First-principles data

Calculations on Ti3ZrNb2GeSi2 (Amm2) with PET-MAD-S 1.6 (machine-learned potential) (remark: without LO-TO splitting) yield a maximum zone-center phonon frequency (no LO-TO splitting) of 394 cm^-1.
Calculations on Zr2TaS5Te (Cm) (-1% biaxial strain in the (001) plane) with vdW-DF2 (remark: doubtful) yield a density of electronic states g(E) within roughly 0.2 eV on either side of the Fermi level of 0.441 states/eV per atom.
Calculations on Pt5CuSi (P4/mmm) with PBEsol yield a density of electronic states g(E) within roughly 0.2 eV on either side of the Fermi level of 0.792 states/eV per atom, a shear modulus (VRH average) of 80.76 GPa, a Young's modulus (Voigt–Reuss–Hill average) of 217.9 GPa, an elastic stiffness constant C11 of 326.0 GPa, an elastic stiffness constant C12 of 216.8 GPa and an elastic stiffness constant C13 of 193.9 GPa.
With PBEsol, we obtain for SnGe9 (I-4m2) a density of electronic states g(E) within roughly 0.2 eV on either side of the Fermi level of 0.037 states/eV per atom.
Calculations on Mg3CdF8 (Cmmm) (+3% biaxial strain in the (100) plane) with r2SCAN (remark: doubtful) yield a reciprocal of the direction-averaged inverse hole effective mass of 1.895 m_0.
Calculations on FePt2Mn (Pmmm) with HSE06 (remark: not the ground state; doubtful: it relaxed to a cell whose proportions differ from the given one's by over 8%) yield a computed band gap of 0.0 eV.
Calculations on BiAs5S2Te7 (Cm) with HISS yield a computed band gap of 0.7 eV.
With MS-PBEl, we obtain for Zn2GaMg (Pmma) (+2% uniaxial strain along [001]) a density of electronic states g(E) within roughly 0.2 eV on either side of the Fermi level of 0.312 states/eV per atom.
With r2SCAN, we obtain for Y4GaAlN6 (C2/m) an enthalpy of formation of -1.4 eV per atom.
With r2SCAN, we obtain for Ca4Sb2S (I-42d) (-0.5% biaxial strain in the (001) plane) an E_strain of 0.508 meV atom⁻¹ and an average in-plane normal stress (+ tensile, − compressive) of -0.512 GPa.
With PET-OMat-S (machine-learned potential), we obtain for W3Si2 (P4/mbm) (-1% biaxial strain in the (001) plane) an E_strain of 2.018 meV atom⁻¹ and an average in-plane normal stress (+ tensile, − compressive) of -2.384 GPa.
With DSH, we obtain for InGa5P2As4 (Pm) (+1.2% biaxial strain in the (001) plane) a computed band gap of 1.4 eV.